Mg$_{6}$Se$_{2}$TeS$_{3}$ (P1, #1) | DFT (PBEsol) | Θ$_{D}$ (elastic) 266.3 K
BN (F-43m), +1% biaxial strain in the (111) plane | DFT (r2SCAN) | energy relative to the unstrained structure 3.589 meV per atom | average of the two in-plane principal stresses (tension taken as positive) 10.29 GPa
ordered In$_{0.8}$Ga$_{0.2}$P (I$\bar{4}$, #82) | r²SCAN+SOC | heat of formation -0.40 eV/atom
CsKO2Cl (Cm), on the lattice of CsRbO2Cl | WC | N(E) within ~0.2 eV of E$_{F}$ 1.909 states/eV per atom
CdZn2In2O6 (R3m), +1.5% biaxial strain in the (11-20) plane | SevenNet-0 (machine-learned potential) | energy relative to the unstrained structure 3.067 meV per atom | average of the two in-plane principal stresses (tension taken as positive) 2.341 GPa
HfK$_{2}$TeO$_{6}$ (Fm$\bar{3}$m, #225) | r²SCAN+D3(BJ) | volume per atom 12.7 A^3/atom
CdSe (R3m, #160), on the lattice of CdS | SCAN+rVV10 | calculated direct band gap 1.257 eV [experiment: unstrained CdSe (α, P63mc): band gap 1.74 eV (298 K)]
AgBaSi (P6$_{3}$/mmc, #194), on the lattice of BaCuSi | DFT (PBEsol) | N(E) within ~0.2 eV of E$_{F}$ 0.588 states/eV per atom | isotropically averaged Drude plasma energy 4.765 eV | intraband plasma frequency ω$_{p}$ (E ∥ ab) 5.624 eV | Drude plasma energy ħω_p along the c axis 2.208 eV | product of resistivity and electron mean free path, averaged over directions 14.30 10⁻¹⁶ Ω m² | in-plane ρλ product 10.88 10⁻¹⁶ Ω m²